DFT results

- Al1 As1 Ni5 (space group P4/mmm): DFT (PBEsol) formation energy from the elements -0.4 eV atom⁻¹
- Al8 As1 N7 (space group F4̄3m): PET-OMat-S (machine-learned potential) formation energy from the elements -1.1 eV atom⁻¹
- CdC2N2Se2 (space group C2/c): DFT-LDA formation energy from the elements 0.3 eV atom⁻¹
- F1 I2 Y1 (space group P6₃/mmc): vdW-DF3-opt1 formation energy from the elements -2.6 eV atom⁻¹
- La1 Si2 Zn2 (space group P4/mmm): DFT (PBEsol) formation energy from the elements -0.4 eV atom⁻¹
- Ge2 La1 Ru2 Si4 Y1 (space group Amm2): r2SCAN meta-GGA formation energy from the elements -0.7 eV atom⁻¹
- Au1 Li1 O2 Sc2 Te2 (space group P4̄m2): DFT-LDA formation energy from the elements -2.0 eV atom⁻¹
- Cd1 Ga1 Sb1 Se1 (space group R3m): DFT (PBEsol) formation energy from the elements -0.3 eV atom⁻¹
- Au1 Ca1 Ge2 Ni1 (space group I4̄m2): r2SCAN meta-GGA formation energy from the elements -0.4 eV atom⁻¹
- MoRu2Ag (space group P4/mmm): optB88-vdW (remark: doubtful: it includes the strain energy of another functional's geometry) formation energy from the elements 0.3 eV atom⁻¹
- Ag5AuO4 (space group C2/m): DFT (PBEsol) formation energy from the elements 0.0 eV atom⁻¹
- Sc2SnSe (space group R-3m): HSE06 hybrid DFT (remark: doubtful: it includes the strain energy of another functional's geometry) formation energy from the elements -1.2 eV atom⁻¹
- Mg1 Pb1 Se1 Te1 (space group R3m): DFT-LDA formation energy from the elements -0.7 eV atom⁻¹
- Au1 Ga1 La1 Zn2 (space group Imm2): HSE06 hybrid DFT (remark: doubtful: it includes the strain energy of another functional's geometry) formation energy from the elements -0.6 eV atom⁻¹
- discandium trisulfide (space group C2/c): DFT (PBEsol) formation energy from the elements -2.0 eV atom⁻¹ [experimental value: Sc2S3 (Fddd): formation enthalpy -1171.5 kJ/mol (298 K)]
- Au1 Cu1 Rb2 Se2 (space group C2/m): HSE06 hybrid DFT formation energy from the elements -0.8 eV atom⁻¹